Within r²SCAN+rVV10, a freestanding Hf$_{0.5}$Zr$_{0.5}$O$_{2}$ membrane with ($\bar{1}$11) faces and 5 cation layers, derived from the monoclinic P21/c polymorph (Hf and Zr ordered on alternating planes, unpassivated) (remark: not checked against measurements) is found to have a surface energy σ (mean of both faces) of 1.43 J m-2, an energy difference E − E$_{m}$ (m: bulk monoclinic P21/c phase) of 392.1 meV per cation and an absolute vacuum-level difference between the two surfaces of 0.00 eV.
Within r²SCAN on r²SCAN+rVV10 geometries, a freestanding ZrO$_{2}$ membrane with ($\bar{1}$11) faces and 5 cation layers, derived from the monoclinic P21/c polymorph (with 4 NH in place of 4 O per face in a 44 Å² surface unit cell) (remark: not checked against measurements) is found to have a surface energy σ (mean of both faces, relative to the crystal and free NH3 and H2O at 0 K) of 2.85 J m-2, an energy above the monoclinic bulk (space group P21/c), with NH$_{3}$ and H$_{2}$O referenced to the free molecules at 0 K of 789.0 meV per cation and a reaction energy relative to the bare film per O replaced by NH, with NH$_{3}$ consumed and H$_{2}$O released (negative if favorable) of 1.183 eV.
a vacuum-separated HfO$_{2}$ (010) slab containing 6 cation planes and constructed from the non-centrosymmetric orthorhombic structure (space group Pca2_1) (polar along c, each face carrying 1 × 2 F in place of 1 O per 26 Å²) was studied in r²SCAN on r²SCAN+rVV10 geometries (remark: not checked against measurements), where its surface energy σ (mean of both faces, relative to the crystal and free HF and H2O at 0 K) equals 0.42 J m-2, its energy above the monoclinic bulk (space group P21/c), with HF and H$_{2}$O referenced to the free molecules at 0 K equals 177.5 meV per cation, its energy of the parent bulk crystal relative to the bulk monoclinic (P21/c) phase equals 61.7 meV per cation, its ΔE$_{rxn}$ per O exchanged for 2 F (clean-slab reference, HF consumed, H$_{2}$O formed, negative if favored) equals -2.723 eV and its absolute vacuum-level difference between the two surfaces equals 0.01 eV.
Within one-shot HSE06 on r²SCAN+rVV10 orbitals and geometries, a free-standing (112) film of 6 cation layers cut from anatase (I41/amd) TiO2 (with 1 × (O replaced by 2 F) on each face per 29 Å² cell) (remark: not checked against measurements) is found to have a surface energy σ (mean of both faces, relative to the crystal and free HF and H2O at 0 K) of 0.06 J m-2, a ΔE$_{rxn}$ per O exchanged for 2 F (clean-slab reference, HF consumed, H$_{2}$O formed, negative if favored) of -1.451 eV and an ionisation energy change ΔIE from the bare film (bulk band-edge reference, two-face average) of 0.61 eV.